Simulation summary

Crystal	Symmetry	Case	Method	Work function [eV]	measured
ScMgCo4	F-43m, #216	(111) slab, terminated by a half layer of Co, with Sc beneath	r2SCAN	3.03	-
alpha-strontium	-	(100) slab, Sr-terminated, with Sr beneath	r2SCAN	2.59	Sr (Fm-3m): work function = 2.74 eV (approximate, photoelectric threshold)
AgCuIn2Se4	I-42m	(101) surface, ending in Se over In	r2SCAN+rVV10	5.70	-
InTaSe2	P-6m2, #187	(10-10) slab, terminated by a half layer of InSe2, with Ta beneath	r2SCAN	4.63	-
LaSi	Cmcm	(100) surface, ending in LaSi over LaSi	r2SCAN	3.25	-
CaRh3B2	P6/mmm	(10-10) surface, ending in half a plane of CaRh over B	r2SCAN	2.86	-
TbPd2Si2	I4/mmm, #139	(101) slab, Tb-terminated, with Pd beneath	r2SCAN	2.51	-
TaV4W	F-43m, #216	(111) slab, terminated by 3 V, with Ta beneath	r2SCAN	4.66	-
C15b YMgNi4	-	(111) slab, Mg-terminated, with 3 Ni beneath	r2SCAN	3.14	-
SrCoRuO6	P312, #149	(10-11) slab, terminated by a half layer of O, with 2 O and Ru beneath	r2SCAN+U	6.46	-
Nb8Ru	I4/mmm, #139	(110) slab, terminated by 3 Nb, with 3 Nb beneath	r2SCAN	4.67	-
HfWSi	Pnma, #62	(101) slab, HfSi-terminated, with Hf beneath	r2SCAN	3.84	-
Pt6B	C2/c, #15	(010) slab, terminated by 2 Pt, with Pt2B beneath	r2SCAN	5.32	-
Tm2Pt	Pnma	(100) surface, ending in half a plane of Tm over Tm	r2SCAN	2.80	-
AuIn2	Fm-3m, #225	(100) slab, terminated by a half layer of Au, with 2 In beneath	r2SCAN	4.35	-
CaNiGe	P4/nmm, #129	(100) slab, CaNiGe-terminated, with CaNiGe beneath	r2SCAN	3.26	-